First-principles data

Formula; Space group; Functional; Elastic stiffness constant C13 [GPa]; Elastic stiffness constant C33 [GPa]; Elastic stiffness constant C44 [GPa]; Poisson's ratio (Voigt–Reuss–Hill average); Longitudinal sound velocity vl (polycrystalline) [km/s]; Polycrystalline transverse sound velocity [km/s]
NaGe₂; P3̄m1; LDA; 18.16; 36.27; 10.16; 0.289; 3.824; 2.082